Compound	Symmetry	Functional	Result
SrMn$_{2}$As$_{2}$ (strontium manganese arsenide)	I4/mmm	DFT (r2SCAN)	density 5.28 g/cm^3; decomposition energy (negative if stable) -117 meV per atom; cohesive energy (E$_{coh}$) 3.72 eV/atom
double perovskite OsYSr$_{2}$O$_{6}$	-	DFT (r2SCAN)	density 6.63 g/cm^3; decomposition energy (negative if stable) -56 meV per atom; cohesive energy (E$_{coh}$) 6.04 eV/atom
Ba$_{2}$ThS$_{6}$ (barium thorium sulfide)	P4$_{2}$/nmc	r2SCAN+rVV10	density 4.80 g/cm^3; decomposition energy (negative if stable) -3 meV per atom; cohesive energy (E$_{coh}$) 5.20 eV/atom
NaSr$_{4}$Ge$_{3}$ (sodium strontium germanide)	I4/mcm	DFT (r2SCAN)	density 3.84 g/cm^3; decomposition energy (negative if stable) 28 meV per atom; cohesive energy (E$_{coh}$) 3.06 eV/atom; Fermi-level density of states 0.73 per eV per atom